Computed values

Os(0001) on SiO2(111) (α-cristobalite structure) by r2SCAN+rVV10 (remark: this method failed a lab check: a work of adhesion's change between two substrates) → ideal work of separation (W_sep) 0.27 J m⁻², metal–substrate work of adhesion W_a (not exceeding 2σ_metal) 0.27 J m⁻², equilibrium wetting angle θ_eq 158 deg
cubic Si(111)/orthorhombic Pb₃O₄(110) junction by r2SCAN+rVV10 → separation work 1.67 J m⁻², interfacial dipole shift -0.03 eV
tetragonal NbP(001)/orthorhombic Bi₂TeO₆(010) junction by r2SCAN+rVV10 (remark: this method failed a lab check: work of separation) → separation work 2.04 J m⁻²
rock salt-structured HfC(110) with a Cu(111) overlayer by r2SCAN+rVV10 → ideal work of separation (W_sep) 3.34 J m⁻², metal–substrate work of adhesion W_a (not exceeding 2σ_metal) 3.34 J m⁻², equilibrium wetting angle θ_eq 37 deg
cubic LaTe(100)/SiO₂(001) (P4₁2₁2) junction by r2SCAN+rVV10 (remark: this method failed a lab check: work of separation) → separation work 0.64 J m⁻²
orthorhombic BaAu₂P₄(001)/cubic ScAuSn(110) junction by r2SCAN+rVV10 → separation work 1.94 J m⁻²
hexagonal Pd₂Si(10-10)/tetragonal YSi₂(103) junction by r2SCAN+rVV10 → separation work 2.35 J m⁻², shortest nearest-neighbour distance across the interface 2.28 angstrom, Φ(Pd₂Si) − Φ(YSi₂) 0.47 eV
cubic RuAl(110)/cubic Y₃Al₅O₁₂(110) junction by r2SCAN+rVV10 (remark: this method failed a lab check: work of separation) → separation work 1.42 J m⁻²